DFT results

## Sn₂InSbTe₅ in P2₁, #4, mercury-on-antimony substitution (HgSb), 1 in every 4 substituted
HSE06 results
remark: doubtful: it includes the strain energy of another functional's geometry
substitution energy: 0.7 eV

## ZrTiMo₂C₄ in P-1, #2, niobium-on-zirconium substitution (NbZr), 1 in every 4 substituted
GGA-PBEsol results
D(E) averaged from about 0.4 eV below to about 0.4 eV above EF: 0.325 states/eV per atom

## Ta₅Co (100) surface in C2/m, #12, d_slab = 4.8 Å
r²SCAN results
remark: doubtful: the cells may be in different spin or electronic states, so their differences needn't come from the stated change
D(E) averaged from about 0.2 eV below to about 0.2 eV above EF: 0.806 states/eV per atom

## YAl4Sn in F-43m, neutral Y-on-Sn antisite, 48-atom cell
HSE06 results
D(E) averaged from about 0.4 eV below to about 0.4 eV above EF: 0.457 states/eV per atom